W3MoO12 in I4mm | DFT-LDA | frequency of the lowest Γ-point optical mode (negative values denote imaginary frequencies) -186.5 cm^-1
Cs2HgTe in Fm-3m | DFT (PBEsol) | frequency of the lowest Γ-point optical mode (negative values denote imaginary frequencies) 29.84 cm^-1 | ε∞ (isotropic average) 6.632 | zero-frequency electronic refractive index (directional average) 2.575 | optical birefringence (extraordinary minus ordinary) 0.000
Ti2GeO6 in C2 | MACE-MPA-0 (machine-learned potential) | frequency of the lowest Γ-point optical mode (negative values denote imaginary frequencies) 74.58 cm^-1
B2 AgF, (001) biaxial strain, ε = -2% | DFT (PBEsol) | frequency of the lowest Γ-point optical mode (negative values denote imaginary frequencies) 155.4 cm^-1